LDA on r2SCAN+rVV10 geometries run on a free-standing (001) film of 6 cation layers cut from polar orthorhombic (Pca21) ZrO2, polar axis c, bare, faces named by its polarization as cut (remark: not checked against measurements; the film left that phase as it relaxed, and what it became depends on the search) finished: excess energy per surface area (mean of both faces, relative to the crystal) = 1.697 J/m², energy relative to the bulk monoclinic (P21/c) phase = 511.4 meV per cation
PBEsol in Quantum ESPRESSO on r2SCAN+rVV10 geometries run on a free-standing (110) film of 2 cation layers cut from tetragonal (P42/nmc) HfO2, indexed on a 3.6 × 3.6 × 5.2 Å cell, in-plane lattice relaxed, with areas as cut, bare (remark: not checked against measurements; the film left that phase as it relaxed, and what it became depends on the search) finished: excess energy per surface area (mean of both faces, relative to the crystal) = 0.669 J/m²
r2SCAN+rVV10 run on polar o-phase (Pca21) Hf₀.₅Zr₀.₅O₂ (001) film with 6 layers of metal ions and vacuum on both sides, polar axis c, Hf and Zr in alternate planes, with 3 H2O taken up on each face per 26 Å² cell, faces named by its polarization as cut (remark: not checked against measurements; the film left that phase as it relaxed, and what it became depends on the search) finished: excess energy per surface area (mean of both faces, relative to the crystal and free H2O at 0 K) = -0.517 J/m², energy relative to the bulk monoclinic (P21/c) phase and free H2O at 0 K = -102.9 meV per cation